DFT results

compound & space group & theory & remark & electron band mass [m0] \\
\hline
Sr$_2$BiI & R$\bar{3}$m, No. 166 & HSE06 hybrid DFT & - & 0.19 \\
TiSi3C4 & Amm2 & r2SCAN meta-GGA & doubtful & 0.56 \\
SrCa$_2$F$_6$ & P$\bar{3}$1m, No. 162 & vdW-DF-cx & - & 0.57 \\
FrBiBr$_6$ & R$\bar{3}$, No. 148 & r2SCAN+SOC & - & 1.56 \\
LiNaGeF$_6$ & P312, No. 149 & DFT (PBEsol) & - & 0.72 \\
MgCd$_2$SeTe$_2$ & Cm, No. 8 & r2SCAN+rVV10 & - & 0.13 \\
Bi3AsO4F4 & P1 & rVV10 & doubtful & 0.58 \\
CaIn$_2$Te$_4$ & I$\bar{4}$, No. 82 & DFT (PBEsol) & - & 0.28 \\
RbSbTe$_2$ & R$\bar{3}$m, No. 166 & r2SCAN meta-GGA & - & 0.16 \\
LaAgSeS & P3m1, No. 156 & r2SCAN+SOC & - & 0.49 \\
Cd$_4$PbS$_4$Se & R3m, No. 160 & r2SCAN meta-GGA & - & 0.22 \\
B$_4$AsP$_3$ & P6$_3$mc, No. 186 & DFT (PBEsol) & - & 0.30 \\